Benchmark for vacancy-ordered double perovskite Cs2ZrBr6 (Fm-3m)

Formation energy
- calculated, PET-OMat-S+D3(BJ) (machine-learned potential): -1.969 eV/atom
- calculated, rev-vdW-DF2: -1.731 eV/atom
- calculated, TM: -1.932 eV/atom
- calculated, DFT-LDA: -2.011 eV/atom
- calculated, hybrid DFT (HSE06): -1.901 eV/atom
- calculated, r2SCAN+rVV10: -1.925 eV/atom
- calculated, rVV10: -1.985 eV/atom
- calculated, PET-OMat-S (machine-learned potential): -1.838 eV/atom
- calculated, DFT (r2SCAN): -2.05 eV/atom
- calculated, DFT (PBEsol): -1.834 eV/atom
- calculated, r2SCAN+D3(BJ): -2.119 eV/atom
- expt.: -1665 kJ/mol, or -1.917 eV/atom (formation enthalpy, 298 K)

Lattice constant a
- calculated, DFT (r2SCAN): 10.99 Å
- calculated, hybrid DFT (HSE06): 11.15 Å
- calculated, r2SCAN+rVV10: 10.78 Å
- expt.: 10.91 Å (K2PtCl6 type)